## UGeAs (I4/mmm)
DFT (r2SCAN) results
cell volume per atom: 21.4 Å3/atom

## Re2TcNi2 (Cmcm, orthorhombic)
r²SCAN+rVV10 results
cell volume per atom: 12.8 Å3/atom